Simulation summary

Formula & Symmetry & Functional & Remark & Energy of mixing ΔE_mix (reference states: ZnInAsSe and MgInAsSe, both in space group R3m) [meV per atom] \\
\hline
MgZnIn2As2Se2 & Pm & CAM-B3LYP & doubtful: it includes the strain energy of another functional's geometry & 2.361 \\
As₄In₄Mg₃Se₄Zn & R3m & DFT (LDA) & doubtful: it includes the strain energy of another functional's geometry & 1.143 \\